Computed values

GGA-PBEsol run on Rb2CaHfSe4 (C2/m, #12), +3.6% uniaxial strain along [100] finished: strain-induced change in total energy = 6.340 meV per atom, σ (uniaxial, tension positive) = 2.026 GPa
GGA-PBE run on HfZr4N5 (R-3m), +3% uniaxial strain along [0001] (remark: doubtful) finished: strain-induced change in total energy = 9.937 meV per atom
GGA-PBEsol run on B2NP (Ima2, #46) (remark: doubtful: the gap is so narrow that the bands may be inverted) finished: electron effective mass = 0.37 m_e
TPSS run on Mg2GeZnS4 (P4mm, #99), +4.5% shear strain between [100] and [001] (remark: doubtful: the cells may differ in a second way, such as a distortion that only some of them made, so their differences needn't come from the stated change) finished: average DOS within approximately ±0.2 eV of the Fermi level = 0.031 states/eV per atom